Simulation summary

1. Re7Pt (space group P-6m2): DFT (r2SCAN) magnetic moment 0.00 μB per atom
2. BaBe₅ (space group P6/mmm): DFT-PBEsol magnetic moment 0.00 μB per atom
3. As₆Mg₃Si₃TeZn (space group R3): r2SCANh magnetic moment 0.00 μB per atom
4. CsCl-type FeTi: DFT (r2SCAN) magnetic moment 0.00 μB per atom
5. BiCaK (space group Pnma): r2SCAN+rVV10 magnetic moment 0.00 μB per atom
6. Co₂GaSiV₁₂ (space group Fm3̄): DFT (r2SCAN) (remark: the magnetic order is undecided) magnetic moment 0.01 μB per atom
7. Mg₂Mo₂O₁₂PbSr₃ (space group P4₂/n): DFT-PBEsol magnetic moment 0.00 μB per atom
8. LiSrYH4F2 (space group I4mm): DFT (r2SCAN) magnetic moment 0.00 μB per atom
9. NiTe₂ (space group Pnma): DFT (r2SCAN) magnetic moment 0.00 μB per atom
10. BCu₂LaS₄ (space group P3₁21): DFT (r2SCAN) magnetic moment 0.00 μB per atom
11. N₁₆W₄Y₇Zr (space group Pm): DFT (r2SCAN) magnetic moment 0.00 μB per atom
12. ScInSnSe4 (space group R3m): vdW-DF3-opt2 magnetic moment 0.00 μB per atom
13. Cu₂MgSe₆ (space group Pnnm): r2SCAN+rVV10 magnetic moment 0.00 μB per atom
14. Ti3W (space group Fm-3m): DFT (r2SCAN) magnetic moment 0.54 μB per atom
15. HgNaPb₄Pd₃ (space group P6/mmm): DFT (r2SCAN) magnetic moment 0.00 μB per atom
16. CaIn₂P₂ (space group P6₃/mmc): r2SCAN+rVV10 magnetic moment 0.00 μB per atom
17. C₄Mo₃Re (space group P6̄m2): DFT (r2SCAN) magnetic moment 0.00 μB per atom
18. As₂Ca₂Zn (space group Pm): DFT (r2SCAN) magnetic moment 0.00 μB per atom
19. L-SbOF (space group Pnma): hybrid DFT (HSE06) magnetic moment 0.00 μB per atom
20. LiTiNbPd (space group P4/nmm): DFT (r2SCAN) magnetic moment 0.00 μB per atom
21. Cl₃Cu₅S₂ (space group P3m1): DFT (r2SCAN) magnetic moment 0.00 μB per atom
22. LiMgNaO₄ (space group Imma): r2SCANh magnetic moment 0.00 μB per atom
23. F₂O₅Sc₄ (space group I4cm): DFT (r2SCAN) magnetic moment 0.00 μB per atom
24. Ba₂BiO₁₂Ti₄Tl (space group Amm2): DFT (r2SCAN) magnetic moment 0.00 μB per atom